## tetragonal (P42/nmc) HfO2 with Lu on 18.8% of the cation sites and compensating vacancies on 4.69% of the O sites, stress-free, one quasi-random Hf26Lu6O61 cell
r2SCAN+rVV10 results
remark: the tetragonal cell is distorted, and is tetragonal only on average; nearer to cubic than to tetragonal
Born effective charge Z* of Lu (average): 3.87 e
Born effective charge Z* of Hf (average): 5.19 e
Born effective charge Z* of O (average): -2.59 e

## polar orthorhombic (Pca21) ZrO2 with Lu on 6.25% of the cation sites and compensating vacancies on 1.56% of the O sites, (001) film, -2% biaxial strain, one Zr30Lu2O63 SQS
r2SCAN+rVV10 results
Born effective charge Z* of Lu (average): 3.88 e
Born effective charge Z* of Zr (average): 5.35 e
Born effective charge Z* of O (average): -2.67 e

## Lu/Nb co-substituted Pca2₁ ZrO2 (Lu on 12.5% of cation sites, Nb on 12.5% of cation sites), zero pressure, one Zr24Lu4Nb4O64 SQS
r2SCAN+rVV10 results
Born effective charge Z* of Lu (average): 3.94 e
Born effective charge Z* of Zr (average): 5.41 e
Born effective charge Z* of Nb (average): 6.28 e
Born effective charge Z* of O (average): -2.67 e